{"formula": "Cd2Hg3S2Te3(11-20)", "sg": "R3m", "case": "d_slab = 4.4 Å", "xc": "HISS", "ionization energy [eV]": 6.0}
{"formula": "SrHN(0 0 1)", "sg": "Pnma", "case": "d_slab = 11.1 Å", "xc": "r²SCAN", "surface energy [J/m2]": 0.4}
{"formula": "BiNbO4", "sg": "C2/c", "case": "(010) surface, 16.8 Å film", "xc": "HSE06", "surface energy [J/m2]": 0.8}
{"formula": "La5In3", "sg": "I4/mcm", "xc": "BLYP", "remark": "doubtful: it includes the strain energy of another functional's geometry", "formation energy [eV/atom]": -0.4}
{"formula": "plutonium tribromide (PuBr3)", "sg": "Cmcm", "case": "2D sheet, 2L", "xc": "LDA+U", "largest spin moment on one atom [μB]": 4.784}
{"formula": "Cd3ZnS3Se(0 1 0)", "sg": "Cm", "case": "d_slab = 8.1 Å", "xc": "GGA-PBEsol", "ionization energy [eV]": 6.0}
{"formula": "La2SnO(1 0 0)", "sg": "P4/nmm", "case": "d_slab = 9.4 Å", "xc": "r²SCAN", "density of states within about 0.2 eV of the Fermi level [states/eV per atom]": 0.360}
{"formula": "Sr2CuNi3P4", "sg": "P-4m2", "xc": "HSE06", "density of states within about 0.4 eV of the Fermi level [states/eV per atom]": 0.343}
{"formula": "Y2BiTe", "sg": "R-3m", "xc": "MACE-MPA-0 (machine-learned potential)", "volume [Å³/atom]": 31}
{"formula": "CaZnSbH(11-20)", "sg": "R-3m", "case": "d_slab = 6.5 Å", "xc": "r²SCAN", "electron affinity [eV]": 3.4}
{"formula": "Ca2SCl2", "sg": "R-3m", "xc": "r2SCAN+D3(BJ)", "remark": "doubtful", "hole mass (harmonic mean over directions) [m_e]": 1.019}
{"formula": "TiMnO4(1 0 0)", "sg": "I-4m2", "case": "d_slab = 7.4 Å", "xc": "GGA-PBEsol", "net magnetic moment [μB/atom]": 0.5}
{"formula": "Ag2In3(1 0 0)", "sg": "C2/m", "case": "d_slab = 4.5 Å", "xc": "HISS", "remark": "doubtful: it includes the strain energy of another functional's geometry", "surface energy [J/m2]": 0.6}
{"formula": "AgAl", "sg": "P4/mmm", "xc": "LDA", "density of states within about 0.2 eV of the Fermi level [states/eV per atom]": 0.339}
{"formula": "Zr3C2N", "case": "thin film exposing the (10-10) face, ~8 Å thick ({211} of the parent cubic lattice)", "xc": "HSE06", "theoretical band gap [eV]": 0.0}
{"formula": "CoNi4Al5", "sg": "C2/m", "case": "(110) surface, 7.6 Å film", "xc": "SCAN+rVV10", "work function [eV]": 4.7}
{"formula": "Sn3Ge3Si2", "sg": "Pm", "case": "Sb substituting for Sn (SbSn) (next to 1 Ge, 1 Si and 2 Sn), 1 of 12 replaced", "xc": "r2SCAN+SOC", "theoretical gap between filled and empty levels [eV]": 0.000}
{"formula": "CaCuAs(11-20)", "sg": "P-6m2", "case": "d_slab = 10.2 Å", "xc": "HSE06", "remark": "doubtful", "theoretical band gap [eV]": 0.4}
{"formula": "In3GaP2Sb2(11-20)", "sg": "R3m", "case": "d_slab = 8.6 Å", "xc": "GGA-PBEsol", "ionization energy [eV]": 4.9}
{"formula": "SiSn", "sg": "Fmmm", "case": "neutral H at an interstitial site (H(i)), 32-site supercell", "xc": "r2SCAN+D3(BJ)+SOC", "density of states within about 0.4 eV of the Fermi level [states/eV per atom]": 0.166}
{"formula": "RuIr(11-20)", "sg": "P-6m2", "case": "d_slab = 6.8 Å", "xc": "GGA-PBEsol", "surface energy [J/m2]": 3.7}
{"formula": "NbRu3Ge2", "sg": "P4/mmm", "case": "neutral vacant Ge site (VGe), 24-site supercell", "xc": "HSEsol", "density of states within about 0.4 eV of the Fermi level [states/eV per atom]": 0.420}
{"formula": "Mg4YPt2", "sg": "P42/mnm", "case": "neutral B interstitial, 28-atom cell, from the pure elements", "xc": "mBEEF", "remark": "doubtful: it includes the strain energy of another functional's geometry", "formation energy [eV]": 1.2}
{"formula": "RbLiCdS2", "sg": "I-4m2", "xc": "HSE06", "theoretical widest gap near the Fermi level [eV]": 3.052, "theoretical gap between filled and empty levels [eV]": 3.052}
{"formula": "Zr2TiC3", "sg": "I4/mmm", "case": "W substituting for Ti (WTi), 1 of 5 replaced", "xc": "r²SCAN", "lattice constant a [Å]": 3.258, "lattice constant c [Å]": 13.73, "mean distance from the doped site to its 6 nearest neighbours [Å]": 2.234, "change in volume per atom [%]": -0.368}
{"formula": "Sc2Hf3Zr3N8", "sg": "Fmmm", "xc": "r²SCAN", "volume [Å³/atom]": 12}
{"formula": "Mg2La3In4", "sg": "C2/m", "case": "(110) surface, 9.0 Å film", "xc": "r²SCAN", "work function [eV]": 3.2}
{"formula": "IrRh2", "sg": "I41/amd", "case": "(001) surface, 22.8 Å film", "xc": "HSE06", "density of states within about 0.2 eV of the Fermi level [states/eV per atom]": 0.966}
{"formula": "HfZrSn2S8", "case": "thin film exposing the (100) face, thickness ≈ 12 Å", "xc": "HSE06", "theoretical band gap [eV]": 1.3}
{"formula": "Ti2Mo3S10", "sg": "Cm", "case": "2D sheet, layer number N = 1", "xc": "r²SCAN", "remark": "doubtful: it includes the strain energy of another functional's geometry", "formation energy [eV/atom]": -1.1}
{"formula": "YPt2Ga", "case": "(10-10) film, about 11 Å thick (on the ordered crystal's own axes), with Au for the outermost Pt", "xc": "r²SCAN", "density of states within about 0.2 eV of the Fermi level [states/eV per atom]": 0.511}
{"formula": "RbLiBr2", "sg": "P4/nmm", "case": "Se substituting for Br (SeBr) (6-fold site), 1 of 16 replaced", "xc": "r2SCAN+D3(BJ)", "remark": "doubtful: it includes the strain energy of another functional's geometry", "substitution energy [eV]": 3.3}